Q: What does RPBE give for PbSiCTe (No. 160) (remark: doubtful: it includes the strain energy of another functional's geometry)?
A: The E_f is 0.5 eV/atom.

Q: What does PBE+D3(BJ) give for a 2D slab of Ge5SiAsP5 (No. 8) (1L nanosheet) (remark: doubtful)?
A: The CBM depth below vacuum is 4.1 eV.

Task: estimate the r2SCAN+D3(BJ) result for YCI (No. 12).
Answer: electronic density of states near the Fermi level (within about 0.2 eV) 0.298 states/eV per atom

Task: estimate the EAM (force field) result for a (1 1 0)-oriented CoMoTa2 surface (No. 225) (thickness t = 8.9 Å).
Answer: surface energy σ 2.0 J/m^2

Task: estimate the r²SCAN result for a (1 0 0)-oriented NbP2 surface (No. 12) (thickness t = 3.9 Å).
Answer: average nearest-neighbor distance 2.298 Å, film thickness measured between the outermost atomic centers 2.027 Å and minimum atomic pair distance r_min 2.010 Å

Q: What does WC give for a (1 0 0)-oriented PdPtGeSi surface (No. 31) (thickness t = 3.6 Å)?
A: The surface energy σ is 1.3 J/m^2.

Q: What does PBE give for a neutral Ta vacancy in TaNb4N5 (P-6m2) (40-atom cell)?
A: The electronic density of states near the Fermi level (within about 0.4 eV) is 0.222 states/eV per atom.

Q: What does optB88-vdW give for BiSnCu2 (No. 187)?
A: The E_f is 0.1 eV/atom.

Q: What does PBEsol give for BaSrCl4 (P4/mmm)?
A: The volumetric mass density is 3.442 g/cc, the average nearest-neighbor distance is 3.036 Å, the mean Sr–neighbor distance (8 nearest neighbors) is 3.023 Å and the mean Ba–neighbor distance (8 nearest neighbors) is 3.104 Å.

Task: estimate the PBEsol result for a (11-20)-oriented MgBeO2 surface (No. 156) (thickness t = 9.1 Å).
Answer: CBM depth below vacuum 1.9 eV

Q: What does r2SCAN+D3(BJ) give for In at the Sn position (site 1 of 2) in ordered KSn0.5Ge0.5Sb (No. 156) (1-in-8 replacement) (remark: doubtful)?
A: The total spin moment ms of the cell is 0.000 μB and the largest single-site spin moment (m_max) is 0.000 μB.

Task: estimate the SevenNet-l3i5 (machine-learned potential) result for a (0 0 1)-oriented tetragonal SnF2 surface (thickness t = 12.4 Å).
Answer: surface energy σ 0.1 J/m^2

Task: estimate the LDA result for a (0 1 0)-oriented NiPdSi2 surface (No. 31) (thickness t = 5.4 Å).
Answer: electronic density of states near the Fermi level (within about 0.2 eV) 0.657 states/eV per atom

Q: What does PBE give for ordered Hf0.5Zr0.5N (No. 187) (remark: without LO-TO splitting)?
A: The maximum zone-center phonon frequency (no LO-TO splitting) is 631 1/cm.

Q: What does PBE give for Ga at the Al position in AlAu2Mg (No. 194) (1-in-8 replacement)?
A: The substitution energy E_sub is 0.3 eV.

Task: estimate the PBEsol result for a (1 1 0)-oriented B2 RuHf surface (No. 221) (thickness t = 9.1 Å).
Answer: electronic density of states near the Fermi level (within about 0.2 eV) 0.609 states/eV per atom

Q: What does PET-OMat-S (machine-learned potential) give for a (1 0 0)-oriented ZnCeSbO surface (No. 129) (thickness t = 4.1 Å)?
A: The surface energy σ is 0.4 J/m^2.

Task: estimate the r²SCAN result for a sheet of SnBiInTe4 (R3m) (1 layer).
Answer: theoretical band gap 0.4 eV

Task: estimate the PBEsol result for a (0 0 1)-oriented PtCo surface (No. 51) (thickness t = 9.1 Å).
Answer: average nearest-neighbor distance 2.559 Å, film thickness measured between the outermost atomic centers 7.319 Å and minimum atomic pair distance r_min 2.525 Å

Q: What does PBE give for a (1 0 0)-oriented Ga2Zr3 surface (No. 127) (thickness t = 7.4 Å)?
A: The E_vac − EF is 3.7 eV.

Task: estimate the PBE0@PBE result for Hf3SiO8 (No. 71).
Answer: theoretical band gap 5.4 eV

Q: What does r²SCAN give for W at the Mo position in wulfenite (MoPbO4) (No. 88) (1-in-4 replacement)?
A: The lattice parameter a is 5.462 Å, the lattice parameter c is 12.06 Å, the average distance from the impurity site to the 4 nearest atoms is 1.787 Å and the volume change per atom is 0.198 %.

Q: What does PBEsol give for O substituting for N (site 1 of 2) in beta-Si3N4 (P63/m) (12.5% O)?
A: The lattice parameter a is 7.744 Å, the lattice parameter c is 2.896 Å, the average distance from the impurity site to the 3 nearest atoms is 1.821 Å and the volume change per atom is 2.554 %.

Q: What does PBEsol give for the (100) surface of V3B2 (P4/mbm) (11.4 Å film)?
A: The electronic density of states near the Fermi level (within about 0.2 eV) is 0.633 states/eV per atom.